| compound | space group | system | functional | remark | result |
|---|---|---|---|---|---|
| the gas-phase dissociation Zn(NMe2)2⁻ → Zn(NMe2) + NMe2⁻ | - | - | ωB97M-V//ωB97X-D3(BJ) | not checked against measurements; the ion is at best metastable | dissociation energy (T = 0 K) 2.48 eV |
| a-In–Ga–Zn–O with cation ratio In:Ga:Zn = 2:1:3 | - | O atom (bonded to 1 In, 1 Ga and 2 Zn at 1.86 to 2.20 Å) (the lower in coupling of 2 such), defect-free, quenched sample 2 | HSE06 on r2SCAN geometries | such values missed their lab check; a learned potential made the glass | C_Q(¹⁷O) -2.73 MHz |
| cleavage of the Si–O bond by HF in water for the Si(OH)₃-OSiH₃ cluster model of SiO₂ | - | 3 further explicit waters, etchant at 1 mol/L, associative path | PBE0-D3(BJ)/SMD//B3LYP-D4 | this method missed its lab check | ΔG‡ at 25 °C (maximum rise in G from the reactants or any prior minimum) 58.3 kJ mol⁻¹; per-bond log10 TST rate (rate in s⁻¹) for 1 M etchant at T = 25 °C 2.6 |
| trigonal SiO₂ | P3₁21 | α-quartz structure, in biaxial tension in (0001), equal strains in the plane, free along its normal | r²SCAN | - | ΔV/V0 at 14% biaxial strain 13.9 %; ΔV/V0 at 16% biaxial strain 13.9 %; ΔV/V0 at 18% biaxial strain 13.4 %; ΔV/V0 at 20% biaxial strain 12.5 %; ΔV/V0 at 22% biaxial strain 11.3 %; ΔV/V0 at 24% biaxial strain 9.7 % |
| gaseous TiF4(NMe3) | - | name: tetrafluoro(trimethylamine)titanium | ωB97M-V without VV10//ωB97X-D3(BJ) | not checked against measurements | static electronic polarizability (αxx + αyy + αzz)/3 12.1 Å^3 |
| SiCl₂I on the Si-terminated C49-TiSi₂(021) surface (a < c < b) | - | - | RPBE//rev-vdW-DF2 | the same calculation in rev-vdW-DF2 missed its lab check; the surface itself rearranges; a bond is so stretched that an adsorbate may be little more than its pieces; some starts fell apart, so it may be short-lived | E_form using HCl, SiH₄, HI and H₂ gases as references -1.73 eV |
| cubic BN | F4̄3m | lanthanum-for-boron substitution (La(B)) | DD-RSH-CAM | not converged with the cell's size; less sure for a partly filled d or f shell | transition level ε(+2/+1) measured from the VBM 0.51 eV; transition level ε(+2/+1) measured down from the CBM 6.03 eV; transition level ε(+1/0) measured from the VBM 1.17 eV; transition level ε(+1/0) measured down from the CBM 5.38 eV |
| the gas-phase dissociation SeO2Cl2⁺ → SeO2Cl + Cl⁺ | - | - | ωB97M-V//ωB97X-D3(BJ) | not checked against measurements | dissociation energy (T = 0 K) 3.54 eV |